First-principles data

[HSE06-D3(BJ)//r²SCAN+rVV10] InAs(001)-β2(2×4), clean, neutral Si atom on In's site, 2.96 nm² cell (remark: r2SCAN+rVV10 missed its lab check; its electronic state is in doubt): E_seg (layer 6 → layer 2, fourfold site), negative if favorable = -0.13 eV, energy of segregation from the sixth to the second atomic layer at a threefold site, negative when favourable = -0.03 eV, segregation energy from the sixth to the fourth atomic layer, negative if favourable = -0.11 eV